We ran r²SCAN on a regular Hf atom (as a self-trapping site) near the interface of La-doped HfO2/SiO2 on Si(001) (0.7 Å into the amorphous HfO2 from interface 2, the first interface of SiO2 with HfO2, at a site bonded to 5 O, Fermi level at the VBM of Si) (remark: one site in one model; not checked against measurements) and found that its formation energy of the 0 charge state from the as-built neutral site is 0.00 eV.
We ran r²SCAN on a regular O atom (as a self-trapping site) near the interface of amorphous Al2O3 on amorphous InGa3Zn2O8 (0.1 Å into the amorphous InGa3Zn2O8 from interface 1, at a site bonded to 1 Al + 1 Ga, Fermi level at the VBM of amorphous InGa3Zn2O8) (remark: one site in one model; not checked against measurements) and found that its formation energy of the 0 charge state from the as-built neutral site is 0.00 eV.
When a regular Si atom (as a self-trapping site) near the interface of SiO2 on Si3N4 (5.4 Å into the amorphous Si3N4 from interface 1, at a site bonded to 4 N, Fermi level at the VBM of amorphous Si3N4) is calculated with HSE06 (remark: one site in one model; not checked against measurements), the formation energy of the 0 charge state from the as-built neutral site is 0.00 eV.